DFT results

| crystal | symmetry | system | method | remark | result | experimental value |
|---|---|---|---|---|---|---|
| PdMg | P4/mmm | - | DFT (PBEsol) | - | density of states within about 0.2 eV of the Fermi energy 0.283 states/eV per atom; Fermi-surface average of vF 8.328 10⁵ m/s; GH 37.74 GPa; Hill-averaged Young's modulus 101.3 GPa; elastic tensor component C11 149.1 GPa; elastic tensor component C12 73.34 GPa | - |
| VAgLi2O4 | P-6m2 | - | r2SCAN meta-GGA | - | density of states within about 0.2 eV of the Fermi energy 0.189 states/eV per atom | - |
| AlBNSb | Pmm2 | - | PW91 | - | density of states within about 0.2 eV of the Fermi energy 0.261 states/eV per atom; Fermi-surface average of vF 6.974 10⁵ m/s | - |
| Ta2HfMg | Pmm2 | P = 8 GPa | DFT-LDA | - | density of states within about 0.2 eV of the Fermi energy 0.921 states/eV per atom | - |
| Ni2HfSi2 | I4/mmm | - | DFT (PBE) | - | density of states within about 0.2 eV of the Fermi energy 0.510 states/eV per atom | - |
| ReSSe | R3m | lattice parameters set to WSSe values | DFT (PBE) | - | density of states within about 0.2 eV of the Fermi energy 0.885 states/eV per atom; Fermi-surface average of vF 2.735 10⁵ m/s | - |
| PdSrO2 | P4/mmm | - | DFT (PBE) | doubtful | density of states within about 0.2 eV of the Fermi energy 0.490 states/eV per atom | - |
| TiLuSeO6 | P312 | P = 8 GPa | DFT (PBE) | doubtful: the average over energy may be far from the value at the Fermi level itself, and can even change the other way | density of states within about 0.2 eV of the Fermi energy 0.474 states/eV per atom | - |
| PbLi2 | Fm-3m | - | DFT (PBE) | doubtful | density of states within about 0.2 eV of the Fermi energy 0.655 states/eV per atom | - |
| ZnNiMg | Imma | - | r2SCAN meta-GGA | - | density of states within about 0.2 eV of the Fermi energy 0.415 states/eV per atom | - |
| Al5Cd | P2/m | - | PBE+D3(BJ) | doubtful: the k-mesh, or the interpolation on it, may be too coarse | density of states within about 0.2 eV of the Fermi energy 0.387 states/eV per atom | - |
| RuHfPb2O6 | P4/mmm | - | DFT (PBEsol) | - | density of states within about 0.2 eV of the Fermi energy 0.389 states/eV per atom; spin polarization P close to the Fermi level 2.52 %; largest on-site spin moment 0.644 μ_B | - |
| Ti2VTa2C5 | R-3m | -1.5% biaxial strain in the (0001) plane | r2SCAN meta-GGA | doubtful: the k-mesh, or the interpolation on it, may be too coarse | density of states within about 0.2 eV of the Fermi energy 0.303 states/eV per atom | - |
| B2 cobalt aluminide | Pm-3m | - | DFT (PBE) | - | density of states within about 0.2 eV of the Fermi energy 0.399 states/eV per atom | - |
| C15 ScAl2 | Fd-3m | - | AM05 | - | density of states within about 0.2 eV of the Fermi energy 0.632 states/eV per atom | - |
| Ba2NbZrO6 | P4/mmm | - | DFT (PBE) | - | density of states within about 0.2 eV of the Fermi energy 0.236 states/eV per atom | - |
| TaWS4 | - | atomically thin sheet | MS2 | - | density of states within about 0.2 eV of the Fermi energy 0.391 states/eV per atom | - |
| FeCo | Imma | under biaxial strain of +1.6% in the (001) plane, other dimensions fixed | DFT (PBEsol) | - | density of states within about 0.2 eV of the Fermi energy 0.718 states/eV per atom; Fermi-surface average of vF 3.694 10⁵ m/s; spin polarization P close to the Fermi level -59.69 %; largest on-site spin moment 2.636 μ_B; strain-induced change in total energy 8.425 meV atom⁻¹; mean in-plane normal stress in the tension-positive convention 7.692 GPa | unstrained FeCo (Pm-3m): ordered moment = 2.8 μB (for Fe, ordered alloy, approximate, neutron diffraction and magnetization) |
| NiCoSi2 | Pmn2_1 | biaxially strained by +1% in the (001) plane | DFT (PBE) | - | density of states within about 0.2 eV of the Fermi energy 0.333 states/eV per atom | - |
| HfRu2N3 | P-3m1 | - | DFT (PBEsol) | - | density of states within about 0.2 eV of the Fermi energy 0.608 states/eV per atom | - |
| PtSi2C2Sn | Imm2 | - | r2SCAN+SOC | doubtful | density of states within about 0.2 eV of the Fermi energy 0.129 states/eV per atom | - |
| SnSi3C2Ge2 | Pm | P = 10 GPa | r2SCAN meta-GGA | - | density of states within about 0.2 eV of the Fermi energy 0.184 states/eV per atom | - |
| TiBO3 (titanium borate) | R-3c | lattice parameters set to LuBO3 values | AM05 | - | density of states within about 0.2 eV of the Fermi energy 0.851 states/eV per atom; spin polarization P close to the Fermi level 100 %; largest on-site spin moment 0.990 μ_B | - |
| LiTi3Se6 | P-3m1 | - | DFT-LDA | - | density of states within about 0.2 eV of the Fermi energy 0.431 states/eV per atom | - |